Computed values

Crystal	Symmetry	System	Functional	Migration energy in the (0 0 1) plane [eV]	Maximum E_saddle among steps that move the dopant [eV]
4H-SiC	#186	vacancy-mediated nitrogen diffusion on the silicon sublattice, q=-2, unpaired electrons: 1	HSE	6.14	4.61